At the ωB97M-V//ωB97X-D3(BJ) level, gaseous OsO2F2 (name: difluorodioxoosmium) shows a ΔE_relax (cation, neutral geometry → cation geometry) of -0.42 eV and an anion relaxation energy (E_relaxed − E_neutral geometry) of -0.75 eV.

According to r2SCAN-D4//ωB97X-D3(BJ), the gas-phase oxidative addition Ru(C2H5)Cp(CO) + H2O → RuH(C2H5)Cp(OH)(CO) (remark: the same calculation in ωB97M-V missed its lab check on activation energies) has an activation enthalpy at 298 K relative to the separated reactants on the singlet surface of 71.5 kJ mol⁻¹.

According to transition-state theory on optB88-vdW//r2SCAN+rVV10 (no better than guessing on published processes), the initial uptake of bis(ethylcyclopentadienyl)ruthenium after the inhibitor butanethiol (100 Pa; a layer with a one-molecule gap in each cell wherever it stays) on wurtzite CoO(0001) with 5.7 bridging OH per nm² (a model of cobalt's native oxide) versus methylated amorphous SiO2 (a model of SiOCH), with 2.8 Si-CH3 and 1.4 OH per nm² (precursor at 10 Pa) (remark: r2SCAN+rVV10 missed its lab check on sticking probabilities; first steps on ideal surfaces, not a film's selectivity; one patch of a glass that a learned potential made; the slab may have a lower form; this approach missed its lab check on selectivity; this method nearly closes the oxide's gap; uptake on SiOCH may be too high; uptake on oxidised Co may be too low) has a log10(rate on oxidised Co / rate on SiOCH) at 250 °C of -14.3 and a log10(rate on oxidised Co / rate on SiOCH) at 350 °C of -12.8.

At the HSE06 ΔSCF on r2SCAN+rVV10 geometries level, a C atom (bonded to 2 H, O and C) of intact adsorbed BuOH on dehydrated amorphous SiO2 surface exposing strained silicon atoms and bearing 1.4 free OH groups per square nanometer (coverage 0.69 per nm²) (remark: its lab check passed, but had no case like this; one small patch, and a learned potential made the glass; the surface is metastable, as it has a lower form) shows a C 1s core-level binding energy (CLBE, from the surface's pre-adsorption vacuum level, aligned to one measured peak) of 293.33 eV.

According to ωB97M-V//ωB97X-D3(BJ), gaseous 4-MeOC6H4NH2 (name: 4-methoxyaniline) (remark: not checked against measurements; the ion is at best metastable) has an adiabatic electron affinity for forming the anion as weakly bound fragments of -0.59 eV and an anion vertical detachment energy (anion consists of loosely bound fragments) of 2.37 eV.

According to PBEsol at r2SCAN's lattice, interstitial C in diamond cubic Si in Fd-3m (charge -1, Cs symmetry, local vibrational mode: the highest of 2) has a harmonic frequency calculated in the 64-atom host supercell with one k-point of 996 cm-1.

At the RPBE//rev-vdW-DF2 level, a MeCp adlayer on the Ru(0001) surface (1.59 nm² cell) (remark: not checked against measurements) shows a mean reaction energy per adsorbate for forming the adlayer from CH4(g) and H2(g), at 0.6 nm⁻² of 6.33 eV, a mean reaction energy per adsorbate for forming the adlayer from CH4(g) and H2(g), at 1.3 nm⁻² of 6.43 eV, a mean reaction energy per adsorbate for forming the adlayer from CH4(g) and H2(g), at 1.9 nm⁻² of 6.55 eV, a mean reaction energy per adsorbate for forming the adlayer from CH4(g) and H2(g), at 2.5 nm⁻² of 6.68 eV, a mean reaction energy per adsorbate for forming the adlayer from CH4(g) and H2(g), at 3.1 nm⁻² of 7.23 eV and a mean reaction energy per adsorbate for forming the adlayer from CH4(g) and H2(g), at 4.4 nm⁻² of 8.01 eV.

At the r2SCAN+rVV10//rev-vdW-DF2 level, the Ti(NH3)Cl2*-to-Ti(HCl)(NH2)Cl* step over the N/Ti-terminated TiN(100) facet (remark: this method puts whole depositions too far uphill) shows a reaction energy relative to isolated adsorbed species, without coadsorbate interactions of 1.60 eV.

According to r2SCAN+rVV10, a free-standing HfO2 slab (parent phase: monoclinic P21/c, orientation: (011), cation layers: 8) (with 1 × (O replaced by NH) on each face per 37 Å² cell) (remark: not checked against measurements) has a surface formation energy (mean of both faces, relative to the crystal and free NH3 and H2O at 0 K) of 2.4 J/m², an energy above the monoclinic bulk (space group P21/c), with NH3 and H2O referenced to the free molecules at 0 K of 698.9 meV per cation and an energy per O-to-NH exchange on the clean film by reaction with NH3 and loss of H2O (products minus reactants) of 0.976 eV.

At the PBE0-D3(BJ)//ωB97X-D3(BJ) level, gaseous MoO(OH)⁻ (triplet, anion of: hydroxooxomolybdenum) shows an electronic spin-state splitting E_quintet − E_triplet of 0.21 eV.

According to r2SCAN, hydrogen interstitial (H_i) in amorphous Ga2O3 (charge -1, as a hydroxyl whose O is bonded to Ga at 1.84 Å, Ga at 1.94 Å, with the next O 1.43 Å from H) (remark: a learned potential made the glass; this method's wavenumbers just missed their lab check) has a harmonic O–H stretch wavenumber of 2264 cm-1, a bond length d(O-H) of 1.044 Å and a Bader charge on H of 0.65 e.

According to r2SCAN, Bi on P's site at the antiphase boundary on (110) in InP in F-43m (after sliding sideways from the ideal structure, charge 0) has a Bader charge of Bi at the site nearest the fault plane of -0.16 e, a nearest-neighbor distance of Bi on the site nearest the fault plane of 2.601 Å, a Q_Bader(Bi), far from the fault of -0.53 e, a nearest-neighbor distance of Bi far from the fault of 2.799 Å and a relaxation volume far from the fault of 19.8 Å3.

At the transition-state theory on rev-vdW-DF2//r2SCAN+rVV10 level, HfCl4 adsorbed on a full inhibitor layer of acetic acid (bound by AcOH → C2H3O* + O* + ½ H2; 3.9 per nm²) on pristine Mo(110) (1.54 nm² cell, gas at 10 Pa) (remark: not checked against measurements; with estimated vibrations) shows a log10(θ) at adsorption-desorption equilibrium for the intact molecule, 250 °C, reactions ignored of -0.4.

At the HSE06 level, polar orthorhombic (Pca21) HfO2 with In on 18.8% of the cation sites and compensating vacancies on 4.69% of the O sites (stress-free, one quasi-random Hf26In6O61 cell, single domain, axis 1 the long one and 3 along the polarization as counted from fluorite) (remark: not checked against measurements; the polar phase is strongly distorted) shows a 31 component of the piezoelectric stress tensor e of -0.68 C/m², a 32 component of the piezoelectric stress tensor e of -0.54 C/m², a 15 component of the piezoelectric stress tensor e of 0.06 C/m² and a 24 component of the piezoelectric stress tensor e of 0.82 C/m².

According to ωB97M-V/SMD//B3LYP-D4 with no outer waters, the aqueous conversion of [WO2(C3H3O4)(OH)(H2O)] (distorted octahedral, singlet, ligand bound by 2 carboxyl O, protonated at carboxyl O) to [WO(C3H3O4)(OH)3(H2O)] (octahedral, singlet, ligand bound by 1 carboxyl O, protonated at carboxyl O) (balanced by liquid water; ligand, in any protonation state: malonate) (remark: not checked against measurements) has a change in standard Gibbs free energy at 25 °C of 14.2 kJ mol⁻¹.

At the optB88-vdW//rev-vdW-DF2 level, the dissociation of adsorbed HCOOH into adsorbed HCOO and H on Cl-precovered Rh(111) (6.0 Cl atoms per nm²) (1.01 nm² cell) (remark: the same calculation in rev-vdW-DF2 missed its lab check on clean surfaces' barriers; any barrier to entering the layer is left out) shows a transition-state energy referenced to the vapour-phase reactant of -0.21 eV.

According to PBE0-D3(BJ)/SMD//B3LYP-D4 with no outer waters, the aqueous conversion of [NiCl3(H2O)3]⁻ (octahedral, triplet) to [NiCl3(H2O)]⁻ (tetrahedral, triplet) (balanced by liquid water) (remark: not checked against measurements) has a change in standard Gibbs free energy at 25 °C of 1.2 kJ mol⁻¹.

At the r2SCAN-D4//ωB97X-D3(BJ) level, the gas-phase protolysis Ir(EtCp)(cod) + HI → Ir(cod)I + EtCpH (EtCpH: 1-ethylcyclopentadiene, cod: 1,5-cyclooctadiene) (remark: the same calculation in ωB97M-V missed its lab check on activation energies; the saddle lies below the separated products) shows an activation enthalpy at 298 K relative to the separated reactants on the singlet surface of 43.0 kJ mol⁻¹.

At the r2SCAN level, an O atom (bonded to 2 In, 1 Ga and 1 Zn at 1.80 to 2.47 Å) in a-InGaZnO4 obtained at a quenching rate of 3 K ps⁻¹ (defect-free, quenched sample 3) (remark: such values missed their lab check; a learned potential made the glass) shows a ¹⁷O quadrupolar coupling constant C_Q of 2.14 MHz and an EFG asymmetry parameter η of 0.12.

At the transition-state theory on r2SCAN+rVV10 level, the reaction N-H* + HfCpCl3 → N-Hf(C5H5)Cl2* + HCl (HfCpCl3 = trichloro(cyclopentadienyl)hafnium) on amorphous Si3N4 with surface densities of 4.3 NH2 and 4.3 NH per nm² (1.16 nm² cell, gas at 10 Pa) (remark: this method missed its lab check on sticking probabilities; its edge-sharing tetrahedra may be unusually reactive; one patch of a glass that a learned potential made; the adsorbed by-product has given its proton to another atom; the slab has a lower form) shows a log10(k_rev/s⁻¹) at 250 °C of 11.2.

At the optB88-vdW//r2SCAN+rVV10 level, the reaction Ta(NMe2)5 → Ta(NMe2)4* + NMe2* (Ta(NMe2)5 = pentakis(dimethylamido)tantalum) at a full inhibitor layer of (dimethylamino)trimethylsilane (bound by SiMe3(NMe2) → SiC5H14N* + ½ H2; 2.0 per nm²), less one molecule per cell, on pristine W(110) (1.48 nm² cell) (remark: not checked against measurements; its electronic state is in doubt; the top may be a constrained point on the way into the layer) shows an activation energy from the adsorbed state of 1.07 eV.

According to r2SCAN, an O atom (bonded to 3 In and 1 Zn; 2.66 Å from the defect) at an O vacancy holding one H (charge -1; as H on metal; the missing O was bonded to 1 In, 1 Ga and 1 Zn; nearest metals In at 1.7 Å, In at 2.0 Å, In at 2.3 Å, Zn at 2.3 Å and Zn at 3.7 Å) in amorphous In-Ga-Zn oxide (In:Ga:Zn = 5:1:6) (remark: such values missed their lab check; a learned potential made the glass; the structure isn't a minimum in HSE06; metals trap two of the electrons, and in HSE06 such forms are almost never as stable as charge +1) has a ¹⁷O quadrupolar coupling constant C_Q of 2.61 MHz and an EFG asymmetry parameter η of 0.72.

At the rev-vdW-DF2 level, cubic ScB12 (remark: not checked against measurements) shows a formation energy of -0.2 eV per atom.

According to RPBE on r2SCAN geometries, Na in solid solution in NiSi in Pnma (rich limits set by the pure elements or spontaneous vacancies, ignoring other compounds) (remark: the same calculation in r2SCAN missed its lab check) has an equilibrium activation energy for diffusion by the Si vacancy mechanism, relative to its most stable site (Ni-rich limit) of 1.89 eV and an activation energy for Si-vacancy-mediated diffusion at equilibrium under Si-rich conditions, referenced to the most stable site of 2.82 eV.

According to harmonic transition-state theory on r2SCAN+rVV10//rev-vdW-DF2, the reaction MoH(NH2)Cp2* → MoHCp2* + NH2* on Mo/N-terminated β-Mo2N(001) (remark: the same calculation in rev-vdW-DF2 missed its lab check on barriers) has a log10 of the forward rate constant in s⁻¹ at 200 °C of 7.2, a log10 of the forward rate constant in s⁻¹ at 300 °C of 8.3, a log10 of the forward rate constant in s⁻¹ at 400 °C of 9.0 and a log10 of the reverse rate constant in s⁻¹ at 300 °C, per site at unit coverages of 7.1.

At the r2SCAN on r2SCAN+rVV10 geometries level, reacted SiCl4 (split into Cl3Si (on Al and Ni) and Cl (on Al and Ni)) on clean (110) surface of NiAl (coverage 1.08 per nm²) (remark: other products may be lower) shows a work function with the adsorbate present of 5.07 eV.

According to r2SCAN, S_O in m-ZrO2 (on the O site with 3 Zr neighbours at a mean 2.09 Å, net spin 0 μB at charge +2 and 1 μB at charge +1) (remark: it has rearranged away from the named sites; one charge is never the lowest (negative U); the carrier changes its orbital on the way; the host also self-traps holes; such barriers missed their lab check, and real ones can be far lower) has a classical hole capture barrier at charge +1 from the configuration coordinate diagram of 0.02 eV and a nonradiative hole capture barrier in the Marcus approximation, charge state +1 before capture of 0.01 eV.

According to HSE06 on r2SCAN geometries, an O atom (bonded to 2 In and 2 Ga; 3.05 Å from the defect) at interstitial H (charge -1; as a hydroxyl; nearest metals Zn at 2.3 Å, Ga at 2.4 Å, Ga at 2.4 Å, In at 2.8 Å and In at 2.9 Å) in a-InGaZnO (In:Ga:Zn = 2:2:1) (remark: such values missed their lab check; a learned potential made the glass; it may ionize in a larger cell; metals trap two of the electrons, and in HSE06 such forms are almost never as stable as charge +1) has a ¹⁷O quadrupolar coupling constant C_Q of 3.06 MHz.

At the HSE06 level, an O atom (bonded to 2 Si at 1.63 to 1.64 Å with an angle of 119°; 2.4 Å into the amorphous SiO2 from the SiO2/HfO2 interface nearest the channel's lower face) in a stack of Al-doped HfO2/SiO2 on Si(001) (remark: one small model of the interface) shows a ground-state intrinsic atomic orbital (IAO) charge on the oxygen atom of -0.91 e.

According to r2SCAN+rVV10, the reaction O-H* + Hf(OtBu)4 → O-Hf(OtBu)3* + tBuOH (Hf(OtBu)4 = tetrakis(tert-butoxo)hafnium) on a-Ta2O5 (4.7 OH/nm²) (1.27 nm² cell) (remark: one patch of a glass that a learned potential made; the slab has a lower form) has a r(Hf–O) for the bond formed, product structure of 1.93 Å.

At the HSE06 on r2SCAN geometries level, an In atom (neighbours O at 2.08, 2.09, 2.09, 2.19 and 2.26 Å; nearest metal In at 3.14 Å; 4.9 Å from the defect) at an O vacancy (charge +1; the missing O was bonded to 2 In and 1 Ga; nearest metals Ga at 1.7 Å, In at 2.1 Å, In at 2.4 Å, Ga at 3.4 Å and Zn at 3.5 Å) in a-InGaZnO (In:Ga:Zn = 3:1:2) (remark: a learned potential made the glass; this form is never the stable one in HSE06) shows an integrated s spin density within the atom's PAW sphere of 0.005 electrons, a p-orbital spin population in the atom's PAW sphere of 0.004 electrons and a d component of the site-projected spin magnetisation (PAW sphere) of 0.001 electrons.

According to r2SCAN+rVV10//rev-vdW-DF2, the reaction AlBr2Cl* → AlBrCl* + Br* on Al-terminated Al3Ti(110) (remark: this method puts whole depositions too far uphill) has a reaction energy relative to isolated adsorbed species, without coadsorbate interactions of 0.12 eV.